Computed values

Within rev-vdW-DF2, TaI5 adsorbed on a silicon-terminated TaSi2(10-12) slab precovered with 6.5 iodine atoms per nm² (1.53 nm² surface supercell) (remark: the surface itself rearranges; an adsorbed state may be short-lived; it may split as it lands; the search may have missed a lower arrangement of the layer) is found to have a net adsorbate charge (Bader partitioning of the electron density) of -0.03 e, a change in surface work function after adsorption of -0.18 eV and a highest adsorbate normal-mode frequency (harmonic approximation) of 214 cm-1.